Calculated properties

According to r²SCAN, triclinic Sr2CoSbO6 (P-1) has a magnetization M of 0.00 Bohr magnetons per atom.